Calculated properties

Na2BaOTe (P4/mmm) by r2SCAN+rVV10 -> closest Na–O contact distance 2.45 Å, closest Ba–O contact distance 2.57 Å, closest Ba–Te contact distance 3.46 Å
BaIr4B4 (P4_2/n) by r²SCAN -> CIE 1976 lightness 74, a* 0.00, b* coordinate in CIELAB colour space 1, CIELAB chroma 1